Within MACE-MPA-0 (machine-learned potential), Sn2CuCdO6 [R3] is found to have a volume per atom of 12.6 Å3/atom.
Within r2SCAN+D3(BJ), AlGaIn2Sb4 [P3m1] (remark: doubtful) is found to have a density of states within about 0.2 eV of the Fermi energy of 0.016 states/eV per atom.
Within PET-OMat-S (machine-learned potential), BiTlS2 [R-3m] (-2.4% axial strain in the [11-20] direction) is found to have a softest optical mode frequency at q = 0 (negative if unstable) of 33.04 cm^-1.
A nanosheet of Mo3S4Se2 was studied in SevenNet-0 (machine-learned potential), where its softest optical mode frequency at q = 0 (negative if unstable) equals 73.21 cm^-1.
Within PBE, Ru2PS2Br [P21] (+2.25% biaxial strain in the (001) plane) (remark: doubtful: the average over energy may be far from the value at the Fermi level itself, and can even change the other way) is found to have a density of states within about 0.4 eV of the Fermi energy of 0.232 states/eV per atom.
In4Se3S [P3m1] was studied in PET-MAD-S 1.6+D3(BJ) (machine-learned potential), where its elastic stiffness c44 equals 9.05 GPa.
Within PBEsol, TlGaPAs [Pmm2] (+1.5% biaxial strain in the (001) plane, other dimensions held) is found to have an E(ε) − E(0) of 4.367 meV/atom and a mean in-plane stress (negative in compression) of 1.912 GPa.
Within PBE, LiPdO6Cl [P312] is found to have an effective mass of electrons of 1.57 m0.
Within LDA (VWN), Co3NiPt4 [Im-3m] is found to have a net spin moment of 0.99 μB per atom.
Within PBEsol+D3, Al2AsSb [P3m1] is found to have a mh* (harmonic average over directions) of 0.233 m0, an arithmetic mean of the Voigt and Reuss shear moduli of 32.68 GPa, a VRH Young's modulus of 83.69 GPa, an elastic stiffness c11 of 109.5 GPa and an elastic stiffness c12 of 43.61 GPa.
Mg3Cd3S4Se2 [P3m1] was studied in PET-OMAD-S (machine-learned potential), where its softest optical mode frequency at q = 0 (negative if unstable) equals 24.67 cm^-1.
Lu3CuS3Te2 [P-62m] (+3% biaxial strain in the (10-10) plane) was studied in PBE, where its cell length c equals 4.430 Å, its calculated density equals 4.665 g/cm³, its mean nearest-neighbour distance equals 2.492 Å, its shortest Te–X distance (X in the first shell) equals 2.937 Å, its distance from Te to its farthest first-shell neighbor equals 2.970 Å and its out-of-plane strain normal to (10-10) equals -3.766 %.
Ti2ZrMoC4 [C2/m] (+1.5% biaxial strain in the (001) plane) was studied in r2SCAN, where its computed Eg equals 0.00 eV.
Within PBEsol, a sheet of BiSbTe3 (+1% biaxial strain in its plane) is found to have a mh* (harmonic average over directions) of 0.496 m0, an E(ε) − E(0) of 1.417 meV/atom and an average in-plane stress (tensile positive) of 0.710 N/m.
Sn3CuAu2 [C2/m] ((100)-plane biaxial strain: -3.6%) was studied in BLYP, where its volume per atom equals 23.7 Å3/atom.
Within PBE, AlCNi3 [Pm-3m] is found to have a lattice parameter a of 3.773 Å, a calculated density of 6.647 g/cm³, a mean nearest-neighbour distance of 2.043 Å, a shortest Ni–X distance (X in the first shell) of 1.887 Å and a distance from Ni to its farthest first-shell neighbor of 1.887 Å.